First-principles data

DFT (r2SCAN) predicts that a (001)-oriented surface of monoclinic Ti4ZrN (C2/c, #15) (outermost layer Zr, subsurface Ti) has a work function of 3.1 eV.
DFT (r2SCAN) gives a (110)-oriented surface of monoclinic IrCuCa3O6 (C2/c, #15) (outermost layer CaO, subsurface O and, on the other side, outermost layer O, subsurface Ca) a mean surface energy of 1.20 J/m² and a mean tensile surface stress averaged over directions of 0.2 N/m.
r2SCAN with HSE06 band edges gives Sm on In's site in ZnInGaO4 (Cmcm) (in the growth that favours it most) a formation energy with Fermi level at valence band top (charge 0) of 0.74 eV.
hybrid DFT (HSE06) predicts that a sulfur-site vacancy (VS) in 2H-tungsten(IV) sulfide has a net spin moment (charge 0) of 0 μB and a net spin moment (charge -1) of 1 μB.
r2SCAN+rVV10 gives monoclinic SnSbTe3 (P21/m, #11) a volume of 32 Å³/atom.
DFT (r2SCAN) gives the (10-10) surface of CaAl9ZrO15(BO3) (P63/m) (ending in 2 O over O and 3 O, from the bulk band edges) an ionization energy of 8.1 eV.
hybrid DFT (HSE06) predicts that the silicon–lanthanum complex (SiHf–LaHf) in orthorhombic HfO2 (hafnium(IV) oxide) (Pca21, #29) (remark: some electrons of La_Hf–Si_Hf(-3) may be the host's own; shallow levels aren't counted) has a lowest stable charge of -3 e.
hybrid DFT (HSE06) gives the tin–gallium complex (SnSi–GaSi) in α-quartz silicon(IV) oxide (P3221, #154) (remark: some electrons of Ga_Si–Sn_Si(-2) may be the host's own; shallow levels aren't counted) a lowest stable charge of -2 e.
PBE0 predicts that Ag on Zn's site next to a vacancy of Zn in wurtzite ZnO (P63mc) has a transition level above valence band (+1/0) of 0.57 eV, a transition level above valence band (0/-1) of 1.09 eV, a transition level above valence band (-1/-2) of 1.56 eV and a transition level above valence band (-2/-3) of 2.72 eV.
r2SCAN+rVV10 with HSE06 band edges predicts that the bismuth self-interstitial (Bi(i)) in cubic Bi4Au3La3 (I-43d, #220) has a zero phonon line (hole capture at charge +1) of 0.42 eV, a relaxation energy (hole capture at charge +1) of 0.11 eV, an emission peak if radiative (hole capture at charge +1) of 0.31 eV and an emission width at 300 K (hole capture at charge +1) of 0.18 eV.
r2SCAN+rVV10 gives a (001)-oriented surface of tetragonal ordered Mg0.2Hg0.8Te (I-4m2, #119) (outermost layer a half layer of Hg, subsurface Te, Hg, Te, Hg, Te and Hg and, on the other side, outermost layer a half layer of Hg, subsurface Te and Mg) a mean surface energy of 0.24 J/m² and a mean tensile surface stress averaged over directions of 0.3 N/m.
DFT (r2SCAN) gives a (0001)-oriented surface of NZP-type CdZr4P6O24 (outermost layer Zr, subsurface 3 O) a surface energy of 0.8 J/m2.